AlGa$_3$P$_4$ (I$\bar{4}$2m) by r2SCAN + SOC -> undoped Seebeck coefficient at 900 K in the density-of-states scattering model -141 uV/K
AuAgBaSe$_2$ (Cmme), CB electrons by r2SCAN + SOC (remark: The undoped crystal's own electrons and holes change the coefficient by 10 μV/K or more up to 10¹⁸ per cm³ at 900 K, and the second set's often at heavier doping and lower temperature too. Those values hang on the gap, and on giving electrons and holes the same relaxation time. r2SCAN usually makes a gap too narrow. HSE06 gives these bands a gap of 1.26 eV) -> maximum S²σ/τ at 300 K for abs(S) ≥ 100 μV/K 13 ×10¹⁰ W/(m K² s)
inverse spinel Ga$_2$MgO$_4$ (P4$_1$22), CB electrons by r2SCAN + SOC -> peak relaxation-time-normalized power factor at 300 K 2.3 ×10¹⁰ W/(m K² s), peak relaxation-time-normalized power factor at 600 K 6.3 ×10¹⁰ W/(m K² s), peak relaxation-time-normalized power factor at 900 K 11 ×10¹⁰ W/(m K² s)
Zr$_5$Sb$_3$As (P6$_3$/mcm) by PBEsol + SOC -> electron-phonon coupling strength 0.56, relative contribution of the three lowest phonon branches to λ 10 %, SC transition temperature (Tc) 2.0 K, anisotropic T$_c$ 2.2 K, McMillan superconducting critical temperature 2.3 K, Allen–Dynes T$_c$ 2.3 K
Ga$_4$CdSb$_4$Se (R3m), CB electrons by r2SCAN + SOC (remark: The undoped crystal's own electrons and holes change the coefficient by 10 μV/K or more up to 10¹⁸ per cm³ at 600 K and up to 10¹⁸ at 900 K, and the second set's often at heavier doping and lower temperature too. Those values hang on the gap, and on giving electrons and holes the same relaxation time. r2SCAN usually makes a gap too narrow. HSE06 gives these bands a gap of 0.60 eV) -> Seebeck coefficient (1e+18 cm⁻³ doping, 300 K) -109 uV/K, Seebeck coefficient (1e+19 cm⁻³ doping, 300 K) -76 uV/K, Seebeck coefficient (1e+20 cm⁻³ doping, 300 K) -68 uV/K
CrFeCoO$_4$ (Imma) by r2SCAN+U and HSE06 -> maximum polar-mode LO frequency ω$_{LO}$ 721 1/cm
BaFeAs$_2$O$_8$ (C2/m) by HSE06 -> ε$_∞$ 4.13, refractive index 2.03, birefringence magnitude 0.242, sub-bandgap reflectance 0.116, clamped-ion polarisability 20.7 Å³ per formula unit
alpha-TeO2 (P41212), holes by r2SCAN + SOC -> Seebeck coefficient (1e+18 cm⁻³ doping, 300 K) 728 uV/K, Seebeck coefficient (1e+19 cm⁻³ doping, 300 K) 529 uV/K, Seebeck coefficient (1e+20 cm⁻³ doping, 300 K) 332 uV/K, Seebeck coefficient (1e+21 cm⁻³ doping, 300 K) 145 uV/K
PtSe$_2$ (R$\bar{3}$m) by r2SCAN and r2SCAN+rVV10 -> maximum polar-mode LO frequency ω$_{LO}$ 231 1/cm
SnNi$_3$ (P6$_3$/mmc), at 600 K by r2SCAN -> frequency ω at which the normalized cumulative κ$_L$ reaches 50% 86 1/cm, frequency ω at which the normalized cumulative κ$_L$ reaches 90% 196 1/cm
Sr$_2$Ba$_3$Si$_2$N$_6$ (C2/c), positive charge carriers (holes) by HSE06 + SOC -> Seebeck coefficient (1e+18 cm⁻³ doping, 300 K) 605 uV/K, Seebeck coefficient (1e+19 cm⁻³ doping, 300 K) 407 uV/K, Seebeck coefficient (1e+20 cm⁻³ doping, 300 K) 216 uV/K, Seebeck coefficient (1e+21 cm⁻³ doping, 300 K) 80 uV/K
RbGe3NbO9 (P-6c2) by r2SCAN -> ΔE$_f$ -2.2 eV per atom